DFT results

Within transition-state theory on optB88-vdW//r2SCAN+rVV10, the reaction HfCl4 → HfCl3* + Cl* at a full inhibitor layer of aniline (bound by aniline → C6H6N* + ½ H2; 4.5 per nm²), less one molecule per cell, on clean (100) surface of TiN (at a gas pressure of 10 Pa, in a 1.78 nm² simulation cell) (remark: not checked against measurements; from a constrained structure, not a true saddle; the top may be a constrained point on the way into the layer; with estimated vibrations) is found to have a log10 of the reverse rate constant in s⁻¹ (250 °C) of -9.9 and a log10 of the reaction probability per collision (250 °C) of -2.8.
Within transition-state theory on r2SCAN+rVV10, the reaction Mo(CO)6 → Mo(CO)5* + CO on HfO2 (amorphous, 6.7 surface F per nm²) (at a gas pressure of 10 Pa, in a 1.19 nm² simulation cell) (remark: this method missed its lab check on sticking probabilities; one patch of a glass that a learned potential made; the slab has a lower form) is found to have a log10 of the reverse rate constant in s⁻¹ (250 °C) of 8.8 and a log10 of the reaction probability per collision (250 °C) of -9.6.
Within transition-state theory on optB88-vdW//r2SCAN+rVV10, the reaction Ru(tmm)(CO)3 → Ru(tmm)(CO)2* + CO* (Ru(tmm)(CO)3 = tricarbonyl(trimethylenemethane)ruthenium) at a full inhibitor layer of hexafluoroacetylacetone (enol) (bound by Hhfac → C5HO2F6* + ½ H2; 2.7 per nm²) on bare (111) face of copper (at a gas pressure of 10 Pa, in a 1.48 nm² simulation cell) (remark: not checked against measurements; a higher saddle may lie on the way; a product has no bond to the surface, and might desorb; from a constrained structure, not a true saddle; the inhibitors move aside, over an unknown barrier; with estimated vibrations) is found to have a log10 of the reverse rate constant in s⁻¹ (250 °C) of 3.0.
Within transition-state theory on r2SCAN+rVV10, the reaction MoCl5 → MoCl4* + Cl* at a full inhibitor layer of phenylphosphonic acid (bound by PhPO3H2 → PC6H6O3* + ½ H2; 2.0 per nm²), less one molecule per cell, on bare W(110) (1.48 nm² cell, gas at 10 Pa) (remark: not checked against measurements; from a constrained structure, not a true saddle; other bonds change too; with estimated vibrations) is found to have a log10 of the reverse rate constant in s⁻¹ (400 °C) of 10.4.
Within transition-state theory on optB88-vdW//r2SCAN+rVV10, the reaction MoF6 → MoF5* + F* on Mo(110) with a (2×1) array of threefold-coordinated O adatoms at a coverage of 0.5 ML (at a gas pressure of 10 Pa, in a 1.12 nm² simulation cell) (remark: r2SCAN+rVV10 missed its lab check on sticking probabilities; from a constrained structure, not a true saddle; its electronic state is in doubt; with estimated vibrations) is found to have a log10 of the reverse rate constant in s⁻¹ (250 °C) of 4.4.
Within transition-state theory on r2SCAN+rVV10, the reaction Hf(NMe2)4 → C8H23HfN4* + H* (by C-H scission; Hf(NMe2)4 = tetrakis(dimethylamido)hafnium) at a full inhibitor layer of butanethiol (bound by BuSH → C4H9S* + H*; 5.1 per nm²) on bare C54-TiSi2(001) (1.57 nm² cell, gas at 10 Pa) (remark: not checked against measurements; a higher saddle may lie on the way; a product has no bond to the surface, and might desorb; an unconfirmed saddle; the slab has a lower form; with estimated vibrations) is found to have a log10 of the reverse rate constant in s⁻¹ (250 °C) of 0.2.
Within transition-state theory on rev-vdW-DF2//r2SCAN+rVV10, the reaction Ru(acac)2(CO)2 → Ru(acac)2(CO)* + CO* (Ru(acac)2(CO)2 = bis(acetylacetonato)dicarbonylruthenium) at a full inhibitor layer of acetylacetone (enol) (bound by Hacac → C5H7O2* + ½ H2; 2.5 per nm²) on bare (0001) face of ruthenium (at a gas pressure of 10 Pa, in a 1.57 nm² simulation cell) (remark: not checked against measurements; a higher saddle may lie on the way; from a constrained structure, not a true saddle; other bonds change too; with estimated vibrations) is found to have a log10 of the reverse rate constant in s⁻¹ (250 °C) of 11.6.
The reaction O-H* + Mo(cht)(CO)3 → O-Mo(CO)3(cht·H)* (Mo(cht)(CO)3 = tricarbonyl(cycloheptatriene)molybdenum) on m-ZrO2(-111) hydroxylated with 4.5 bridging OH nm⁻² (at a gas pressure of 10 Pa, in a 1.33 nm² simulation cell) was studied in transition-state theory on rev-vdW-DF2//r2SCAN+rVV10 (remark: this method missed its lab check on sticking probabilities; a lower, reacted state exists), where its log10 of the reverse rate constant in s⁻¹ (250 °C) equals 10.6.
The reaction HfCl4 → HfCl3* + Cl* on Al2O3 (amorphous, 7.2 surface F per nm²) (at a gas pressure of 10 Pa, in a 1.11 nm² simulation cell) was studied in transition-state theory on HSE06-D3(BJ)//r2SCAN+rVV10 (remark: r2SCAN+rVV10 missed its lab check on sticking probabilities; an unconfirmed saddle; one patch of a glass that a learned potential made; the slab has a lower form; with estimated vibrations), where its log10 of the reverse rate constant in s⁻¹ (250 °C) equals 7.2.
The reaction C4H10O3P* → C4H10O2P* + O* at a full inhibitor layer of butylphosphonic acid (bound by BuPO3H2 → PC4H10O3* + ½ H2; 5.4 per nm²) on bare (0001) face of cobalt (surface cell area 1.47 nm²) was studied in transition-state theory on rev-vdW-DF2//r2SCAN+rVV10 (remark: r2SCAN+rVV10 missed its lab check on layers' densities and losses; the products may lie far above their lowest places; with estimated vibrations), where its log10 of the reverse rate constant in s⁻¹ (250 °C) equals 12.5.
Within transition-state theory on HSE06-D3(BJ)//r2SCAN+rVV10, the reaction Mo(PhEt)(PhEt·H)* + H2 → MoH(PhEt)(PhEt·H)* + H* (with that H on an atom that held the fragment) on β-Si3N4(0001) with 6.0 OH and 6.0 NH per nm², carrying the product of O-H* + Mo(PhEt)2 → O-Mo(PhEt)(PhEt·H)* (at a gas pressure of 10 Pa, in a 1.50 nm² simulation cell) (remark: not checked against measurements; a lower path may exist; a product has no bond to the surface, and might desorb; other bonds change too; the reference surface relaxed to a lower form; the slab has a lower form; the surface rearranged as it relaxed) is found to have a log10 of the reverse rate constant in s⁻¹ (250 °C) of -1.0.
The reaction MoOF4 → MoF4* + O* on clean c-TaN(100), distorted (at a gas pressure of 10 Pa, in a 1.54 nm² simulation cell) was studied in transition-state theory on r2SCAN+rVV10 (remark: this method missed its lab check on sticking probabilities; a lower path may exist; a structure isn't fully relaxed; its electronic state is in doubt; other bonds change too; the ideal slab's distortion is peculiar to this cell), where its log10 of the reverse rate constant in s⁻¹ (250 °C) equals -7.4.
Within transition-state theory on HSE06-D3(BJ)//r2SCAN+rVV10, the reaction Ru(PhEt)(Et-chd) → Ru(PhEt)* + Et-chd (Ru(PhEt)(Et-chd) = (1-ethyl-1,4-cyclohexadiene)(ethylbenzene)ruthenium) on OH-covered wurtzite CoO(0001) (5.7 bridging OH/nm²) as a model for the native oxide on Co (at a gas pressure of 10 Pa, in a 1.40 nm² simulation cell) (remark: r2SCAN+rVV10 missed its lab check on sticking probabilities; a lower path may exist) is found to have a log10 of the reverse rate constant in s⁻¹ (250 °C) of 7.7 and a log10 of the reaction probability per collision (250 °C) of -9.9.
Within transition-state theory on rev-vdW-DF2//r2SCAN+rVV10, the reaction Ru(EtCp)* + H2 → RuH(EtCp)* + H* (with that H on an atom that held the fragment) on amorphous WO3 with 4.1 OH per nm² (a model of tungsten's native oxide), carrying the product of O-H* + Ru(EtCp)(NC4H4) → O-Ru(EtCp)* + pyrrole (at a gas pressure of 10 Pa, in a 1.46 nm² simulation cell) (remark: not checked against measurements; one patch of a glass that a learned potential made; the reference surface relaxed to a lower form) is found to have a log10 of the reverse rate constant in s⁻¹ (250 °C) of 9.9.
The reaction Ru(PhEt)(Et-chd) → Ru(PhEt)* + Et-chd (Ru(PhEt)(Et-chd) = (1-ethyl-1,4-cyclohexadiene)(ethylbenzene)ruthenium) on Cl-terminated Si(100)-(2×1), one Cl per surface dimer atom (at a gas pressure of 10 Pa, in a 1.18 nm² simulation cell) was studied in transition-state theory on HSE06-D3(BJ)//r2SCAN+rVV10 (remark: r2SCAN+rVV10 missed its lab check on sticking probabilities; a lower path may exist; a spin crossing wasn't calculated; crowded by its periodic images; its electronic state is in doubt), where its log10 of the reverse rate constant in s⁻¹ (250 °C) equals 6.9 and its log10 of the reaction probability per collision (250 °C) equals -14.5.